intermetallic Fe3Sn (space group P6_3/mmc), Zn_Sn defect, substitution level 1/6 by PBEsol+DMFT => max. long-lived d moment (PM state) 1.673 μB, largest instantaneous d-shell moment m_inst 2.267 μB
Fe6CoGe (iron cobalt germanide) (space group R-3m) by PBEsol+DMFT => max. long-lived d moment (PM state) 2.231 μB, largest instantaneous d-shell moment m_inst 2.555 μB
Heusler MnCo2Si, Pd_Si defect, substitution level 1/8 by PBEsol+DMFT => max. long-lived d moment (PM state) 3.367 μB, largest instantaneous d-shell moment m_inst 3.557 μB
lithium niobite (LiNbO2) (space group P6_3/mmc), Co_Nb defect, 25% Co substitution by PBEsol+DMFT => max. long-lived d moment (PM state) 2.792 μB, largest instantaneous d-shell moment m_inst 2.827 μB
Rb2RuI6 (rubidium ruthenium iodide) (space group Fm-3m) by PBEsol+DMFT => max. long-lived d moment (PM state) 1.826 μB, largest instantaneous d-shell moment m_inst 2.190 μB
Hf2CrSi2 (hafnium chromium silicide) (space group P4/mbm) by PBEsol+DMFT => max. long-lived d moment (PM state) 0.573 μB, largest instantaneous d-shell moment m_inst 2.064 μB, effective mass enhancement 1.357
NiGaO3 (nickel gallium oxide) (space group R-3), (110) face, 8.0 Å slab by PBEsol+DMFT => max. long-lived d moment (PM state) 1.033 μB, largest instantaneous d-shell moment m_inst 1.354 μB
intermetallic Pd3Ni4 (space group R3m), Mn_Ni defect (site 4 of 4), 25% Mn substitution by PBEsol+DMFT => max. long-lived d moment (PM state) 3.686 μB, largest instantaneous d-shell moment m_inst 3.827 μB
intermetallic Hf3Mn2Fe (space group P4/mmm), (110) face, 8.8 Å slab by PBEsol+DMFT => max. long-lived d moment (PM state) 2.240 μB, largest instantaneous d-shell moment m_inst 2.782 μB
FeCo2Ni2 (space group R3m) by PBEsol+DMFT => max. long-lived d moment (PM state) 1.798 μB, largest instantaneous d-shell moment m_inst 2.389 μB, effective mass enhancement 2.720
intermetallic MnGa3 (space group P4_2/mnm) by PBEsol+DMFT => max. long-lived d moment (PM state) 0.820 μB, largest instantaneous d-shell moment m_inst 2.051 μB, effective mass enhancement 1.858
intermetallic Ti2WCo (space group P4/mmm) by PBEsol+DMFT => max. long-lived d moment (PM state) 0.213 μB, largest instantaneous d-shell moment m_inst 1.606 μB
L12 Fe3Pt, Re_Fe defect, substitution level 1/24 by PBEsol+DMFT => max. long-lived d moment (PM state) 2.118 μB, largest instantaneous d-shell moment m_inst 2.553 μB
MgNiO2 (magnesium nickel oxide) (space group Pmmm), Fe_Ni defect, substitution level 1/8 by PBEsol+DMFT => max. long-lived d moment (PM state) 3.826 μB, largest instantaneous d-shell moment m_inst 3.846 μB
FeNiSe4 (space group P21/c) by PBEsol+DMFT => max. long-lived d moment (PM state) 0.335 μB, largest instantaneous d-shell moment m_inst 1.614 μB, effective mass enhancement 1.504
Mn2CoGa (space group F-43m), Mg substituting for Ga, 1 in 8 by PBEsol+DMFT => max. long-lived d moment (PM state) 3.258 μB, largest instantaneous d-shell moment m_inst 3.486 μB
HfNb2TiO8 (hafnium niobium titanium oxide) (space group C2) by PBEsol+DMFT => max. long-lived d moment (PM state) 0.946 μB, largest instantaneous d-shell moment m_inst 1.378 μB
IrCo7Ni2 (space group C2/m) by PBEsol+DMFT => max. long-lived d moment (PM state) 0.805 μB, largest instantaneous d-shell moment m_inst 1.631 μB, effective mass enhancement 2.105
AsNbO4 (space group P-1), neutral Nb interstitial, 36-atom cell by PBEsol+DMFT => max. long-lived d moment (PM state) 0.865 μB, largest instantaneous d-shell moment m_inst 1.635 μB
Co3PtPd2 (space group P3m1), Zn substituting for Pd (site 1 of 2), 25% Zn by PBEsol+DMFT => max. long-lived d moment (PM state) 1.809 μB, largest instantaneous d-shell moment m_inst 1.958 μB
Mn3SnC (manganese tin carbide) (space group Cmcm) by PBEsol+DMFT => max. long-lived d moment (PM state) 2.767 μB, largest instantaneous d-shell moment m_inst 3.124 μB
intermetallic MnFe2Al (space group I4/mmm) by PBEsol+DMFT => max. long-lived d moment (PM state) 2.454 μB, largest instantaneous d-shell moment m_inst 2.911 μB
ScTaCr4 (space group F-43m), neutral Sc vacancy, 24-atom cell by PBEsol+DMFT => max. long-lived d moment (PM state) 0.211 μB, largest instantaneous d-shell moment m_inst 2.047 μB
Fe5Co6Ga (space group Immm) by PBEsol+DMFT => max. long-lived d moment (PM state) 2.431 μB, largest instantaneous d-shell moment m_inst 2.686 μB